Calculated properties

NaBaCoF6 (No. 14) was studied in r²SCAN+U, where its average Bader charge of Na equals 0.91 e, its average Bader charge of Ba equals 1.76 e, its average Bader charge of Co equals 1.98 e and its average Bader charge of F equals -0.77 e.
Within r²SCAN, (H3O)2KAlF6 (Pa-3) is found to have a 3p orbital population per K atom (occupied states) of 6.0, a barycentre of the filled part of the K 3p band referenced to the valence band edge E_v of -8.90 eV, a 3p orbital population per Al atom (occupied states) of 0.5, a barycentre of the filled part of the Al 3p band referenced to the valence band edge E_v of -2.55 eV, a 2p orbital population per O atom (occupied states) of 5.0 and a barycentre of the filled part of the O 2p band referenced to the valence band edge E_v of -3.86 eV.
Within r²SCAN, HfNbN (No. 156) is found to have a bare plasma frequency ω_pl of 2.77 eV, an rms Fermi velocity ⟨v_F²⟩^(1/2) of 4.41 ×10⁵ m/s, a figure of merit ρ_0λ of 30.2 ×10⁻¹⁶ Ω m², an ω_p,min of 2.56 eV, a max. plasma freq. of 3.15 eV and a best-axis ρλ of 25.6 ×10⁻¹⁶ Ω m².
YVIr2Sb2 (No. 31) was studied in r²SCAN shifted to the HSE06 gap, where its calculated absorption threshold measured from the band-gap energy equals 0.63 eV, its energy at which direct absorption first reaches 10 per micrometre equals 1.91 eV, its α at 589 nm (direct transitions only) equals 23 per μm and its ideal solar cell efficiency η (thickness L = 0.5 μm, direct absorption) equals 15.9 %.